Task: estimate the r²SCAN+rVV10 result for the band of the twist of CH2 bonded to C and O (the lower in wavenumber of 2 such; one mode per cell) at the reacting site after the step O-HfCl3* + glycol → O-HfCl2(OCH2CH2OH)* + HCl (earlier: HfCl4 binds at O-H and loses Cl as HCl) on hydroxylated α-cristobalite SiO2(101) (single silanols, 4.9 OH/nm²) (1.6 nm² per periodic cell) (remark: such values missed their lab check in r2SCAN+rVV10; the product may have lower forms).
Answer: harm. freq. 1249 1/cm

Task: estimate the RPBE at r²SCAN's lattice result for Ti on Hf's site next to interstitial H in HfO2 in Pca21 (charge -3, C1 symmetry, local vibrational mode: the 2nd highest of 3).
Answer: harm. freq. 1378 1/cm

Task: estimate the PBEsol result for the band of the antisymmetric Si-C stretch of CH3 bonded to Si (mixed with the rock of CH3 bonded to Si; skeletal bend at Si bonded to two C and two O; one mode per cell) at the reacting site after the step O-H* + O-SiMe2(NMe2)* → (O)2SiMe2* + HNMe2 (earlier: SiMe2(NMe2)2 binds at O-H and loses NMe2 as HNMe2) on amorphous InGaZnO4 with a surface OH density of 6.9 nm⁻² (1.2 nm² per periodic cell) (remark: such values missed their lab check in r2SCAN+rVV10; one small patch, and a learned potential made the glass; the product may have lower forms).
Answer: harm. freq. 761 1/cm

Task: estimate the r²SCAN+rVV10 result for the band of the scissor of NH2 bonded to Si (mixed with the scissor of NH2 bonded to Hf; the lower in wavenumber of 2 such; one mode per cell) at the reacting site before the step N-HfCl(NH2)2* + NH3 → N-Hf(NH2)3* + HCl (earlier: HfCl4 binds at N-H and loses Cl as HCl, then NH3 replaces the grafted group's Cl with NH2, releasing HCl (twice)) on β-phase Si3N4 (0001) surface with areal densities of 6.0 NH2/nm² and 6.0 NH/nm² (1.5 nm² per periodic cell) (remark: such values missed their lab check in r2SCAN+rVV10).
Answer: harm. freq. 1530 1/cm and harmonic vibrational frequency upon H-to-D isotopic substitution 1142 1/cm